compound & space group & system & method & remark & result \\
\hline
Y$_2$Cu$_2$Ga (100) surface & Immm, #71 & 8.2 Å film & HSE & - & density of states within about 0.2 eV of the Fermi level 0.658 states/eV per atom \\
Ag$_2$Zn$_2$TeO$_6$ & C2/m, #12 & - & GGA-PBEsol & without LO-TO splitting & highest zone-center phonon 642 cm⁻¹ \\
YAuBi2 & - & (101) film, about 8 Å thick ({112} on the underlying tetragonal axes), with Sb for the outermost Bi & BEEF-vdW & - & density of states within about 0.2 eV of the Fermi level 0.475 states/eV per atom \\
Cu$_2$CdGeSe$_2$S$_2$ & Fmm2, #42 & - & HSEsol & - & calculated band gap 1.15 eV \\
LaY4Al2 & R-3m & - & LDA & - & density of states within about 0.2 eV of the Fermi level 0.871 states/eV per atom \\
BaPdN & P42/mmc & neutral H interstitial, 24-atom cell, from the pure elements & rev-vdW-DF2 & doubtful: it includes the strain energy of another functional's geometry & formation energy 0.34 eV \\
HfZr$_3$Co$_4$Ni$_4$Zn$_4$ & P$\bar{4}$3m, #215 & - & PET-OMat-S (machine-learned potential) & - & shear modulus (Hill average) 37.38 GPa; Young's modulus (Hill average) 103.2 GPa; highest zone-centre vibration of the computed cell 226.1 cm⁻¹; energy of mixing from ZrCoNiZn and HfCoNiZn in the F-43m structure 0.243 meV/atom; Poisson's ratio (Hill average) 0.381 \\
Zr$_4$IrGa & P4/mcc, #124 & neutral Zr-on-Ga antisite defect, 24-atom cell, from the pure elements & r²SCAN+SOC & doubtful: it includes the strain energy of another functional's geometry & formation energy 2.19 eV \\
Pd$_5$Sn (10$\bar{1}$0) surface & R32, #155 & 6.9 Å film & r²SCAN & - & work function 4.69 eV \\
Y4AgAl3 & - & (110) film, about 10 Å thick & HISS & - & work function 3.35 eV \\
L12 Pd$_3$Sn & Pm$\bar{3}$m, #221 & Ni substituting for Pd, 1 in 24 & LDA & doubtful: it includes the strain energy of another functional's geometry & substitution energy 0.61 eV \\
CsRbS2 & Imm2 & neutral Cs vacancy, 32-atom cell, from the pure elements & r²SCAN+rVV10 & - & formation energy 3.25 eV \\